{"formula": "Sc4RhLi2Ga intermetallic", "sg": "R-3m", "xc": "DFT-r2SCAN", "volume [Å³/atom]": 18.5}
{"formula": "silver lead tin oxide (Ag2PbSnO4)", "sg": "P-6m2", "xc": "PET-OMat-S (machine-learned potential)", "volume [Å³/atom]": 17.4}
{"formula": "Ta4AlSn intermetallic", "sg": "I422", "xc": "MACE-MPA-0 (machine-learned potential)", "volume [Å³/atom]": 18.5}
{"formula": "YScTaNbO8", "sg": "P2", "case": "uniaxially strained by +2% along [100]", "xc": "DFT-r2SCAN", "volume [Å³/atom]": 12.2}